DFT results

At the DFT (PBEsol) level, C incorporated on the N sublattice (C_N) (next to 4 In, 1 Sc and 1 Y) in YScInN3 (space group I4mm) (sublattice concentration 1/15) shows a theoretical widest gap near the Fermi level of 0.331 eV and a theoretical gap between filled and empty levels of 0.000 eV.
At the DFT (PBE) level, Co2Cu (100) (space group I4/mmm) (6.4 Å thick film) shows a mean distance to the nearest neighbour of 2.403 Å, a distance between the film's outermost nuclei of 5.088 Å and a shortest distance between two atoms of 2.344 Å.
According to PBE0@PBE, orthorhombic BaBr2 (001) (9.9 Å thick film) has a theoretical band gap of 6.43 eV.
At the r2SCAN meta-GGA level, HfZr3N4 (space group Pm-3m) shows a density of states within about 0.4 eV of the Fermi level of 0.314 states/eV per atom, a shear modulus (Hill average) of 162.8 GPa, a Young's modulus (Hill average) of 406.8 GPa, an energy of mixing from ZrN and HfN in the Fm-3m structure of 3.254 meV/atom, a Poisson's ratio (Hill average) of 0.250 and a longitudinal speed of sound in a polycrystal of 7.426 km/s.